{"formula": "SnO₂(010) slab", "sg": "Pbca", "case": "4.8 Å slab", "xc": "DFT-PBEsol", "surface formation energy [J/m²]": 1.1}
{"formula": "Hf₃Zr₃CN₅", "sg": "Cm", "case": "neutral carbon-on-nitrogen antisite (site 5 of 5), 36 atoms per supercell, pure elements as reference", "xc": "MACE-MPA-0 (machine-learned potential)", "formation energy [eV]": 1.6}
{"formula": "CoPtAl₂(010) slab", "sg": "Pmc2₁", "case": "10.3 Å slab", "xc": "DFT-PBEsol", "surface formation energy [J/m²]": 2.2}
{"formula": "orthorhombic PbF₂(001) slab", "case": "7.8 Å slab", "xc": "RPBE", "remark": "doubtful: it includes the strain energy of another functional's geometry", "surface formation energy [J/m²]": 0.1}
{"formula": "AlIn₅P₃As₃", "sg": "Cm", "xc": "PET-OMAD-S (machine-learned potential)", "VRH shear modulus G [GPa]": 28.57, "VRH-averaged elastic modulus E [GPa]": 74.16, "largest normal-mode wavenumber at the simulation cell's Brillouin-zone center [1/cm]": 390.1, "mixing enthalpy with respect to Cm Al₂PAs and Cm In₂PAs [meV/atom]": 4.120}
{"formula": "IrCo₂NiAl₄", "sg": "Pmmm", "xc": "MACE-MPA-0 (machine-learned potential)", "E_form [eV per atom]": -0.7}
{"formula": "GaAl₂F₉", "sg": "Cmmm", "case": "fluorine-site chlorine (site 4 of 4), on 1 of 18 sublattice sites", "xc": "DFT-r2SCAN", "substitution energy E_sub [eV]": 4.0}
{"formula": "Sb2STe2", "sg": "R3m", "case": "sheet, 2 layers", "xc": "DFT-HSE06", "calculated band gap [eV]": 0.5}
{"formula": "SbPO₄", "sg": "P2₁/m", "xc": "DFT-PBE", "remark": "doubtful: it includes the strain energy of another functional's geometry", "E_form [eV per atom]": -1.9}
{"formula": "Hf₅C₂N₃", "sg": "R3̄m", "case": "carbon-site silicon, x_Si = 16.7%", "xc": "optB88-vdW", "density of states N(E) averaged over approximately E_F ± 0.4 eV [states/eV per atom]": 0.255}
{"formula": "CuAl(112̄0) slab", "sg": "R3̄m", "case": "6.9 Å slab", "xc": "DFT-PBEsol", "WF [eV]": 4.4}
{"formula": "HfVS4", "sg": "P2/m", "case": "sheet, 2 layers", "xc": "DFT-PBE", "density of states N(E) averaged over approximately E_F ± 0.2 eV [states/eV per atom]": 0.424, "DOS spin polarization near E_F [%]": 93.86, "maximum site-projected spin moment [μ_B]": 1.297}